- Tl2VF6 [C2/m]: r²SCAN+U field gradient Vzz (Tl) -1.59 ×10²¹ V/m², field gradient's asymmetry (Tl) 0.91, field gradient Vzz (V) 8.73 ×10²¹ V/m², field gradient's asymmetry (V) 0.14, quadrupole coupling size (V) 11.0 MHz, highest NQR line (V) 2.35 MHz
- Cs3B6H12Se4Br [P63mc]: r2SCAN shear modulus 8.0 GPa, Young's modulus 19.8 GPa, Poisson ratio 0.24, density 3.27 g/cm³, hydrostatic bulk modulus 12.5 GPa, universal anisotropy index 0.03
- BaSr2RuO6 [P21/c]: r2SCAN mean Bader basin volume (Ba) 23.2 Å³, mean Bader basin volume (Sr) 17.1 Å³, mean Bader basin volume (Ru) 9.4 Å³, mean Bader basin volume (O) 14.7 Å³
- Mg6RhAg5 [Immm]: r2SCAN interband ε2 (3 eV) 6.0, interband ε2 (5 eV) 3.4